With ωB97M-V//r²SCAN+rVV10, we obtain for the reaction O-H* + Hf(NMe2)4 → O-Hf(NMe2)3* + HNMe2 (Hf(NMe2)4 = tetrakis(dimethylamido)hafnium) at a full inhibitor layer of trimethoxy(phenyl)silane (bound by SiPh(OMe)3 + H* → SiC8H11O2* + CH4O; 2.1 per nm²) on amorphous SiO<sub>2</sub> with 4.1 OH/nm² (simulation cell cross-section 1.45 nm²) (remark: not checked against measurements; one patch of a glass that a learned potential made; the slab has a lower form) a reaction energy (from the separated reactants to the adsorbed products) of -1.80 eV and a reaction energy (from the separated reactants to the separated products) of -1.52 eV.